- amorphous SiO2 surface at a coverage of 4.1 Si-CH3 groups per nm², O atom (in a molecule with no bond to the surface; bonded to C and Si; one of 3 alike) of intact adsorbed Si(nPr)(OMe)3, 0.69 nm⁻² coverage: r2SCAN ΔSCF on r2SCAN+rVV10 geometries (remark: its lab check passed, but had no case like this; one small patch, and a learned potential made the glass) EB(O 1s) (adsorbate-free surface E_vac = 0, calibrated to one experimental line) 537.13 eV, O 1s BE shift from the substrate signal -0.21 eV, initial-state O 1s chemical shift referenced to the substrate signal -0.55 eV, final-state component of the O 1s CLS (referenced to the substrate line) 0.34 eV